Within ωB97M-V//ωB97X-D3(BJ), removal of one neutral fluorine atom from gaseous SbF5⁻ to leave SbF4⁻ (remark: not checked against measurements; unsure, as CCSD(T) disagrees) is found to have an energy of dissociation at 0 K of 2.71 eV. An O atom (bonded to 2 In and 2 Zn at 2.04 to 2.37 Å) in amorphous InGaZnO4 (cooled at 270 K/ps) (defect-free, quenched sample 4) was studied in DFT (r2SCAN) (remark: such values missed their lab check; a learned potential made the glass), where its electric quadrupole coupling constant C_Q of the O-17 nucleus equals 2.16 MHz and its quadrupolar asymmetry parameter η_Q equals 0.71. LuNi2Ge2 (I4/mmm, #139) was studied in DFT-PBEsol (remark: not checked against measurements), where its Sharvin conductance per unit area through the (001) plane equals 0.804 ×10¹⁵ S/m², its Sharvin conductance per unit area through the (100) plane equals 0.650 ×10¹⁵ S/m², its Sharvin conductance per unit area through the (110) plane equals 0.629 ×10¹⁵ S/m², its Sharvin conductance per unit area through the (101) plane equals 0.698 ×10¹⁵ S/m², its Sharvin conductance per unit area through the (111) plane equals 0.658 ×10¹⁵ S/m² and its mean ballistic G/A, averaged over all planes equals 0.718 ×10¹⁵ S/m². the gas-phase dissociative ionization e⁻ + TeMe(vinyl) → TeMe + C2H3⁺ + 2 e⁻ was studied in B2GP-PLYP-D3(BJ)//ωB97X-D3(BJ) (remark: not checked against measurements), where its 0 K thermochemical threshold energy equals 11.20 eV. the gas-phase electron–TiHF3 collision process yielding the TiHF2⁺ fragment ion, a neutral F atom and 2 free electrons was studied in r2SCAN-D4//ωB97X-D3(BJ) (remark: not checked against measurements), where its 0 K thermochemical threshold energy equals 14.94 eV. one Cr atom on free-standing pristine monolayer h-BN, at 6% biaxial tension was studied in r2SCAN+rVV10 (remark: not checked against measurements; assumes that the spin changes freely), where its E_b for penetration through the sheet, from the landing site equals 4.04 eV. Within DFT (LDA), perovskite CaZrO3 ((001) film at -3% biaxial strain, space group P21/m, pseudocubic axes a ≤ b) (remark: the same calculation in r2SCAN+rVV10 missed its lab check; r2SCAN+rVV10 missed a lab check of how strain shifts anatase's soft mode) is found to have a soft-mode frequency ω_s in the a direction of 224 cm^-1, a wavenumber of the soft transverse optical phonon polarised along b of 67 cm^-1, a frequency of the soft mode polarized along c of 114 cm^-1, a soft-mode share of the a-axis lattice permittivity of 0.28, a relative contribution of the soft mode to the lattice dielectric constant along b of 0.61 and a ratio of the soft-mode dielectric strength to the ionic permittivity along c of 0.38. Within rev-vdW-DF2, the reaction 3 Mo(C6H6)2(g) + 6 SiH2I2(g) → Mo3Si(s) + 6 C6H6(g) + SiI4(g) + 4 SiI2(g) + 6 H2(g) (remark: this method missed its lab check, putting depositions too far uphill) is found to have an electronic energy change of the reaction, ΔE of -0.94 eV, a ΔG at 200 °C with each gas at 1 bar of -6.46 eV, a ΔG at 300 °C with each gas at 1 bar of -7.54 eV and a ΔG at 400 °C with each gas at 1 bar of -8.62 eV. Within hybrid DFT (HSE06), the Ti_i defect in GaN (in the lowest form on its migration path) (remark: the supercell may bias an open shell's anisotropy; not checked against measurements) is found to have a lowest eigenvalue of the elastic dipole tensor in charge state +2, with the Fermi level at the VBM (positive for lattice expansion) of 10.4 eV, a middle eigenvalue of the elastic dipole tensor, charge state +2, E_F at the valence band maximum (positive for lattice expansion) of 21.6 eV and a highest principal component of the elastic dipole tensor, P_max (charge state +2, Fermi level at the valence band maximum, positive for expansion of the host) of 21.6 eV. The reaction Ga(C2H5)3(g) → Ga(C2H5)2* + C2H5* (dissociative adsorption; Ga(C2H5)2 goes to the P atom and C2H5 to the In atom) at the two atoms of one dimer (bare In and bare P) on clean InP(001)-2×4 with mixed dimers (2.77 nm² cell) was studied in rev-vdW-DF2//r2SCAN+rVV10 (remark: not checked against measurements), where its precursor-state adsorption energy before reaction (negative = bound) equals -0.92 eV and its reaction energy from separated reactants to product equals -1.21 eV. a 3-layer stack of H-MoTe2 in AbA BcB AbA stacking (sites lettered from the bottom, anions in capitals, doped by two symmetric gates, carriers at 300 K, atoms held fixed) was studied in rev-vdW-DF2 with spin-orbit coupling (remark: not checked against measurements), where its fraction of the added charge held by layer 1 from the bottom with the stack doped to 3×10¹³ holes per cm² equals 0.30, its fraction of the added charge held by layer 2 from the bottom with the stack doped to 3×10¹³ holes per cm² equals 0.41, its fraction of the added charge held by layer 3 from the bottom with the stack doped to 3×10¹³ holes per cm² equals 0.30, its fraction of the added charge held by layer 1 from the bottom with the stack doped to 1×10¹³ holes per cm² equals 0.20, its fraction of the added charge held by layer 2 from the bottom with the stack doped to 1×10¹³ holes per cm² equals 0.59 and its fraction of the added charge held by layer 3 from the bottom with the stack doped to 1×10¹³ holes per cm² equals 0.20. a rutile TiO2 supercell (8 formula units) containing 1 oxygen vacancy and 1 Mg substituting for Ti (lowest arrangement found, (110) film at -2% biaxial strain, space group Cm, the ideal rutile cell's axes a ≤ b) was studied in DFT-PBEsol (remark: not checked against measurements; for one orientation of the dopants; the cell is polar, so this may be a frozen ferroelectric's response; undoped rutile TiO2 comes out much too soft; includes local shifts around the defects), where its ionic polarisation (point-charge model, formal valences) equals 16.2 μC/cm2.